[DFT-PBEsol] Hf2CuAl in Amm2, No. 38 (remark: without LO-TO splitting): top zone-centre optical mode = 352 cm^-1
[PET-MAD-S 1.6 (machine-learned potential)] Mg6S5Se in C2/m, No. 12 (remark: without LO-TO splitting): top zone-centre optical mode = 361 cm^-1